{"formula": "magnesium orthosilicate", "sg": "Cmc2₁, no. 36", "case": "(001) in-plane biaxial strain of -1.2%", "xc": "r2SCAN", "strain-induced change in total energy [meV/atom]": 3.221, "avg. in-plane stress (+ = tension) [GPa]": -5.088}
{"formula": "CaO2", "sg": "C2/c", "case": "-1.5% biaxial strain in the (001) plane", "xc": "LDA", "strain-induced change in total energy [meV/atom]": 3.600, "avg. in-plane stress (+ = tension) [GPa]": -3.383}
{"formula": "A-type yttrium(III) oxide", "sg": "P3̄m1, no. 164", "case": "+2.4% (0001) biaxial strain, out-of-plane dimension fixed", "xc": "r2SCAN", "strain-induced change in total energy [meV/atom]": 18.73, "avg. in-plane stress (+ = tension) [GPa]": 8.725}
{"formula": "aluminum monoxycarbide", "sg": "R3̄m, no. 166", "case": "(101̄0) in-plane biaxial strain of +1.5%", "xc": "PBEsol", "strain-induced change in total energy [meV/atom]": 5.619, "avg. in-plane stress (+ = tension) [GPa]": 6.040}
{"formula": "AlSiP", "sg": "P3m1", "case": "-4.5% uniaxial strain along [0001], other dimensions held", "xc": "WC", "strain-induced change in total energy [meV/atom]": 23.51, "uniaxial stress (tension positive) [GPa]": -8.201}
{"formula": "Fe2P-type Pd₂Ge", "case": "(0001) in-plane biaxial strain of +2%", "xc": "SevenNet-l3i5 (machine-learned potential)", "strain-induced change in total energy [meV/atom]": 1.708, "avg. in-plane stress (+ = tension) [GPa]": 0.803}
{"formula": "ordered Cd₀.₈Hg₀.₂S₀.₂Se₀.₈", "sg": "R3m, no. 160", "case": "+1.6% (0001) biaxial strain, out-of-plane dimension fixed", "xc": "SOGGA", "strain-induced change in total energy [meV/atom]": 4.660, "avg. in-plane stress (+ = tension) [GPa]": 1.868}
{"formula": "Ga₂AlP₂As", "sg": "Cm, no. 8", "case": "+1.6% strain along [100], no Poisson relaxation", "xc": "r2SCAN", "strain-induced change in total energy [meV/atom]": 2.683, "uniaxial stress (tension positive) [GPa]": 2.513}
{"formula": "zinc blende aluminum arsenide", "case": "(111) in-plane biaxial strain of -1%", "xc": "r2SCAN", "strain-induced change in total energy [meV/atom]": 2.537, "avg. in-plane stress (+ = tension) [GPa]": -1.797}
{"formula": "RbMgTlF₄", "sg": "I4mm, no. 107", "case": "+2.4% (001) biaxial strain, out-of-plane dimension fixed", "xc": "r2SCAN", "strain-induced change in total energy [meV/atom]": 6.654, "avg. in-plane stress (+ = tension) [GPa]": 2.542}
{"formula": "ordered Sc₀.₅Al₀.₅N", "sg": "R3̄m, no. 166", "case": "uniaxial strain ∥ [112̄0]: -0.8%", "xc": "PET-OMAD-S (machine-learned potential)", "strain-induced change in total energy [meV/atom]": 0.765, "uniaxial stress (tension positive) [GPa]": -3.162}
{"formula": "ordered YTe₀.₅Se₀.₅", "sg": "R3m, no. 160", "case": "uniaxial strain ∥ [112̄0]: +1.5%", "xc": "PET-OMat-S (machine-learned potential)", "strain-induced change in total energy [meV/atom]": 1.225, "uniaxial stress (tension positive) [GPa]": 1.010}